Calculated properties

[LAK] an O vacancy in a stack of monoclinic HfO2(001) between Ti3AlC(001) electrodes, 4.3 Å from the electrode's outer plane at interface 2, in the monoclinic HfO2, at a site bonded to 4 Hf, 7.5×10¹³ per cm² (remark: one site in one model; only its sign was checked against measurements): ΔSBH for electrons (positive = increase in effective work function) = 0.00 eV
[r2SCAN ΔSCF on r2SCAN+rVV10 geometries] bare Pd(111) slab, Cl atom (bonded to 3 Pd of the surface) of the adsorbed product of the step MoCl5 → MoCl4* + Cl*, coverage 0.95 per nm² (remark: its lab check passed, but had no case like this; may be in another magnetic state; the product may have lower forms): BE(Cl 2p3/2) relative to the Fermi edge with single-line experimental calibration = 197.93 eV